{"formula": "tetragonal CrN", "sg": "I4/mmm, No. 139", "case": "under biaxial strain of +2% in the (110) plane", "xc": "r²SCAN+rVV10", "density of states within about 0.4 eV of the Fermi level [states/eV per atom]": 0.133, "largest spin moment on one atom [μB]": 2.695, "experiment": "unstrained CrN (orthorhombic, Pnma): ordered moment 2.4 μB (for Cr)"}